{"compound": "Te2I", "space_group": "P4/mmm", "method": "r²SCAN+rVV10", "net magnetic moment μ [μB per atom]": 0.0}
{"compound": "YNb2Si2", "space_group": "P4/mbm", "method": "r2SCAN", "density ρ [g/cm3]": 6.00, "energy above the convex hull of competing phases [meV per atom]": 102, "E_coh per atom [eV/atom]": 5.96, "density of states at the Fermi level [per eV per atom]": 0.60}
{"compound": "Rb2SrSbI", "space_group": "P4/nmm, No. 129", "method": "optB86b-vdW", "net magnetic moment μ [μB per atom]": 0.0}
{"compound": "RbTlZn2F6", "space_group": "Fm-3m", "method": "HSEsol", "cell volume per atom [Å^3/atom]": 14}
{"compound": "Rb2PbO2F2", "space_group": "Pbam, No. 55", "method": "r2SCAN", "cell volume per atom [Å^3/atom]": 19}
{"compound": "NaCuVF6", "space_group": "P42nm, No. 102", "method": "r2SCAN", "density ρ [g/cm3]": 3.85, "energy above the convex hull of competing phases [meV per atom]": 29, "E_coh per atom [eV/atom]": 4.40}
{"compound": "RbBa2Cr2F11", "space_group": "I4/mmm", "method": "r²SCAN+U+rVV10", "largest site-resolved magnetic moment [μB]": 2.37, "magnetization [T]": 0.00, "E(lowest non-FM order) − E(FM) [meV per magnetic atom]": -13}
{"compound": "NpB4 (neptunium tetraboride)", "space_group": "P4/mbm, No. 127", "method": "r2SCAN", "largest site-resolved magnetic moment [μB]": 3.31, "magnetization [T]": 0.00, "spin polarization ratio at the Fermi energy (absolute value) [%]": 0.0, "E(lowest non-FM order) − E(FM) [meV per magnetic atom]": -158}
{"compound": "Rb2Zn3S4", "space_group": "Ibam, No. 72", "method": "HSE06", "net magnetic moment μ [μB per atom]": 0.0}
{"compound": "BeSiF6", "space_group": "R-3", "method": "HSE06", "cell volume per atom [Å^3/atom]": 9}
{"compound": "EuB2C2", "space_group": "I4/mcm", "method": "PBE", "largest site-resolved magnetic moment [μB]": 6.53, "magnetization [T]": 0.00, "spin polarization ratio at the Fermi energy (absolute value) [%]": 0.0, "E(lowest non-FM order) − E(FM) [meV per magnetic atom]": -19}
{"compound": "Ca2Mn5In3", "space_group": "I4/mmm, No. 139", "method": "r2SCAN", "density ρ [g/cm3]": 5.23, "E_coh per atom [eV/atom]": 2.94, "density of states at the Fermi level [per eV per atom]": 0.391}
{"compound": "Fe4F13", "space_group": "C2, No. 5", "method": "r²SCAN+U", "net magnetic moment μ [μB per atom]": 0.1}
{"compound": "RbAgSe", "space_group": "P4/nmm, No. 129", "method": "HSE06", "calculated bandgap energy [eV]": 1.4}
{"compound": "Fe4B", "space_group": "P21/c", "method": "r2SCAN", "largest site-resolved magnetic moment [μB]": 2.89, "magnetization [T]": 2.24, "spin polarization ratio at the Fermi energy (absolute value) [%]": 46, "E(lowest non-FM order) − E(FM) [meV per magnetic atom]": 79, "experiment": "Fe4B (amorphous): saturation magnetisation 1.61 T (298 K)"}
{"compound": "BaAu2SiS4", "space_group": "I222", "method": "HSE06", "cell volume per atom [Å^3/atom]": 25}